- K2HgSe2 (I4/mmm): r2SCAN+rVV10 formation energy per atom -0.97 eV per atom
- Cs2GeTeO6 (P-31c): r2SCAN+rVV10 formation energy per atom -1.64 eV per atom
- Na3Fe2S4 (C2/c): DFT (r2SCAN) formation energy per atom -1.05 eV per atom
- cubic Fe$_{8}$K$_{3}$F$_{24}$ (Pm$\bar{3}$m): r2SCAN+U+rVV10 formation energy per atom -2.69 eV per atom
- rhombohedral chromium silicon telluride (R$\bar{3}$): r2SCAN+rVV10 formation energy per atom -0.33 eV per atom
- CaC2 (C2/m): DFT (r2SCAN) formation energy per atom -0.12 eV per atom [lab value: CaC2 (C11, I4/mmm): formation enthalpy -59.8 kJ/mol, or -0.207 eV/atom (298 K)]
- 1T-niobium ditelluride: r2SCAN+D4 formation energy per atom -0.52 eV per atom
- RbKSmNbO5 (P4/nmm): DFT (r2SCAN) formation energy per atom -2.86 eV per atom
- Sr2MgSi2O7 (P21/c): hybrid DFT (HSE06) formation energy per atom -3.08 eV per atom [lab value: Sr2MgSi2O7 (P-421m): formation enthalpy -921.74 kcal/mol (298 K)]
- tetragonal BeNaAs (P4/nmm): DFT (r2SCAN) formation energy per atom -0.51 eV per atom
- tetragonal Ca$_{5}$Sb$_{3}$ (I4/mcm): DFT (PBE) formation energy per atom -0.95 eV per atom
- tetragonal OsLaGe (P4/nmm): DFT (PBE) formation energy per atom -0.48 eV per atom
- orthorhombic AgK$_{3}$Te$_{5}$ (Amm2): r2SCAN+rVV10 formation energy per atom -0.60 eV per atom
- cubic SnNa$_{4}$Se$_{4}$ (P$\bar{4}$3m): r2SCAN+rVV10 formation energy per atom -0.87 eV per atom
- tetragonal Ba$_{4}$P$_{2}$O (I4/mmm): r2SCAN+rVV10 formation energy per atom -1.71 eV per atom
- triclinic Sr$_{3}$CaMn$_{2}$O$_{8}$H$_{2}$ (P1): r2SCAN+rVV10 formation energy per atom -2.51 eV per atom